DFT-HSE06 gives the point defect Zr_Ti in orthorhombic perovskite BaTiO3 (25% Zr doping) an average bond length at the dopant site (6 nearest neighbors) of 2.097 Å.
vdW-DF2 predicts that the (11-20) surface of HfZr2SiC4 (space group P3m1) (5.2 Å film) has an E_vac − E_CBM of 3.5 eV.